Q: What does DFT-PBEsol give for Zr$_{3}$NbC$_{4}$ (Pmmm)?
A: The bulk modulus is 257 GPa.

Q: What does PET-MAD-S 1.6 (machine-learned potential) give for ZnY2 (P4/mmm)?
A: The shear modulus (Hill average) is 28.92 GPa, the Young's modulus (Hill average) is 72.73 GPa, the elastic constant C11 is 84.04 GPa, the elastic constant C12 is 32.13 GPa, the elastic constant C13 is 34.88 GPa and the elastic constant C33 is 78.31 GPa.

Q: What does DFT-r2SCAN give for Al$_{5}$InN$_{4}$As$_{2}$ (R3)?
A: The lowest optical phonon at the zone centre (negative if imaginary) is 103.2 cm⁻¹, the mean electronic relative permittivity is 6.323 and the long-wavelength refractive index (mean over directions) is 2.514.

Q: What does DD-RSH-CAM give for RbMgH2F (P4/mmm)?
A: The theoretical band gap is 5.50 eV.

Task: estimate the DFT-r2SCAN result for ordered AgZn$_{0.5}$Cd$_{0.5}$ (I$\bar{4}$m2) (remark: doubtful).
Answer: resistivity times mean free path, ρλ (along c) 12.92 10⁻¹⁶ Ω m²

Q: What does DFT-r2SCAN give for T′-PdLa$_{2}$O$_{4}$?
A: The formation energy is -2.82 eV per atom.

Q: What does DFT-r2SCAN give for RbKAlF5 (Pmmm)?
A: The volume is 17.0 Å³ per atom.

Q: What does DFT-HSE06 give for Cu3PS4 (P-43m) (on the lattice of Cu3PSe4)?
A: The lowest optical phonon at the zone centre (negative if imaginary) is 36.98 cm⁻¹.

Q: What does DFT-r2SCAN give for YCsTeSe (R3m) (remark: without LO-TO splitting)?
A: The highest zone-center phonon is 192 cm⁻¹.

Task: estimate the r2SCAN+rVV10 result for Zn$_{2}$AlFe$_{9}$ (P$\bar{3}$m1).
Answer: density of states within about 0.4 eV of the Fermi level 0.585 states/eV per atom, spin polarisation near the Fermi level -64.90 %, largest spin moment on one atom 2.673 μB and energy of mixing from Fe3Zn and Fe3Al in the Pm-3m structure -2.614 meV/atom

Q: What does DFT (LDA) give for Cd$_{3}$HgSeTe$_{3}$ (P3m1) (remark: without LO-TO splitting)?
A: The highest zone-center phonon is 189 cm⁻¹.

Q: What does RS-DDH give for BSeF (Amm2)?
A: The theoretical band gap is 4.18 eV.